## In<sub>2</sub>AsP (space group Imm2)
vdW-DF3-opt2 results
remark: doubtful: it includes the strain energy of another functional's geometry
ΔE<sub>f</sub>: 0.0 eV/atom

## La<sub>2</sub>Cu<sub>3</sub>AlSn<sub>4</sub> (space group P-4m2)
hybrid DFT (HSE06) results
remark: doubtful: it includes the strain energy of another functional's geometry
ΔE<sub>f</sub>: -0.5 eV/atom

## Hg<sub>3</sub>Zn<sub>3</sub>Se<sub>4</sub>Te<sub>2</sub> (space group P3m1), under biaxial strain of +1% in the (0001) plane
r2SCAN+D3(BJ) results
calculated band gap: 0.0 eV

## Sr<sub>2</sub>PdLiAs<sub>2</sub> (space group P-6m2)
DFT-PBEsol results
density of states N(E) averaged over approximately E<sub>F</sub> ± 0.2 eV: 0.568 states/eV per atom

## TaNbCo<sub>2</sub>Al<sub>4</sub> (space group P-4m2)
AM05 results
density of states N(E) averaged over approximately E<sub>F</sub> ± 0.2 eV: 0.617 states/eV per atom

## Ga4Al2N5P (space group Cm), at 6 GPa
mTASK results
median ħω of optical transitions: 8.434 eV

## Sr<sub>4</sub>Ni<sub>3</sub>P (space group Pmm2)
r2SCAN+rVV10 results
density of states N(E) averaged over approximately E<sub>F</sub> ± 0.2 eV: 0.504 states/eV per atom

## TaPd3Si5 (space group Imm2)
LAK results
remark: doubtful: it includes the strain energy of another functional's geometry
ΔE<sub>f</sub>: 0.1 eV/atom